Simulation summary

- amorphous SiO2 with 4.1 OH per 100 Å² of surface, reaction O-[C8H11O2Si]* + MoO2Cl2 → O-MoOCl2(O[C8H11O2Si])* at a full inhibitor layer of trimethoxy(phenyl)silane (bound by SiPh(OMe)3 + H* → SiC8H11O2* + CH4O; 2.1 per nm²), less one molecule per cell,, 1.45 nm² supercell: optB88-vdW//r²SCAN+rVV10 (remark: not checked against measurements; one patch of a glass that a learned potential made; the reference layer relaxed to a lower form; the slab has a lower form) transition-state energy relative to the separated reactants 0.79 eV, barrier height measured from the adsorbed state 1.86 eV, ΔE, separated reactants → adsorbed products -0.21 eV